First-principles data

gallium nitride (GaN), manganese-for-gallium substitution next to beryllium in an interstitial position (Mn_Ga–Be_i), charge +1, spin 5/2, about Cs symmetry, nucleus: Mn with 4 N at 1.97 to 2.18 Å and 1 Be at 2.28 Å, part of the defect and with the most spin | r2SCAN on HSE06 geometries (remark: not checked against measurements; the sign means little, as η is near 1) | ⁵⁵Mn quadrupole coupling constant CQ: -73.2 MHz